First-principles data

PET-OMat-S (machine-learned potential) run on InBiS₂ [R3̄m] finished: bulk elastic modulus = 42 GPa
PBEsol run on CaMgAu₂Ga [I4̄m2] finished: electrical resistivity at 300 K = 15.3 uOhm cm